First-principles data

[HSE06] O6 Rb1 Ta1 Te1 (space group Imma, no. 74): net spin moment = 0.00 μ_B/atom
[r2SCAN] Tl3LuIn2Se6 (space group C2/m): net spin moment = 0.00 μ_B/atom
[r2SCAN] Pt4Zn3Al (space group P4/mmm): net spin moment = 0.00 μ_B/atom
[r2SCAN] Bi8 O43 Ti16 (space group P1, no. 1): net spin moment = 0.00 μ_B/atom
[r2SCAN] RbH6Si12C12O3I (space group P21/m): net spin moment = 0.00 μ_B/atom
[r2SCAN+U] inverse spinel NiMn2O4 (space group P4122, no. 91): net spin moment = 0.86 μ_B/atom [experiment: NiMn2O4 (spinel, Fd-3m): saturation moment per atom = 0.25 μB]
[r2SCAN] Ge1 Nb1 Sb1 (space group I4/mmm, no. 139): net spin moment = 0.00 μ_B/atom
[r2SCAN+U] Ca1 Cr2 O4 (space group Pnma, no. 62): net spin moment = 0.00 μ_B/atom
[r2SCAN+rVV10] Ca1 Hf2 S6 Sn1 (space group Pmc21, no. 26): net spin moment = 0.00 μ_B/atom
[r2SCAN+rVV10] C4 F1 Si4 (space group P-3m1, no. 164): net spin moment = 0.00 μ_B/atom
[PBEsol] Ca4 Cu3 Ga1 (space group Amm2, no. 38): net spin moment = 0.00 μ_B/atom
[r2SCAN] Cd4 Mn1 Pd5 (space group P2/m, no. 10): net spin moment = 0.00 μ_B/atom
[r2SCAN] Co3 Cu1 Fe2 Ni1 Te1 (space group R-3m, no. 166) (remark: the magnetic order is undecided): net spin moment = 1.44 μ_B/atom
[r2SCAN+rVV10] C27 O6 Sr4 (space group P321, no. 150): net spin moment = 0.00 μ_B/atom
[r2SCAN+rVV10] Ge4 In1 K1 Se10 (space group I-4, no. 82): net spin moment = 0.00 μ_B/atom
[HSE06] Ca3 Ge1 Si1 Sr1 (space group P21/m, no. 11): net spin moment = 0.00 μ_B/atom
[r2SCAN+rVV10] F2 Pb2 Te1 (space group I4/mmm, no. 139): net spin moment = 0.00 μ_B/atom
[r2SCAN] Al1 Au1 Ir1 Ta1 (space group P4/nmm, no. 129): net spin moment = 0.00 μ_B/atom
[r2SCAN] Nb1 O7 Sc1 Y2 (space group Imma, no. 74): net spin moment = 0.00 μ_B/atom
[r2SCAN+rVV10] Li6Bi7Te14 (space group P2/m): net spin moment = 0.00 μ_B/atom
[r2SCAN+rVV10] Ca6 Mg2 Sb2 Te5 (space group R-3m, no. 166): net spin moment = 0.00 μ_B/atom
[r2SCAN+D4] As2 Se3 (space group C2/m, no. 12): net spin moment = 0.00 μ_B/atom
[r2SCAN] Ge4 Ni5 Si1 (space group P21/c, no. 14): net spin moment = 0.00 μ_B/atom
[r2SCAN+D4] C1 N2 Nd2 O2 (space group P-3m1, no. 164) (remark: 4f moments left out): net spin moment = 0.00 μ_B/atom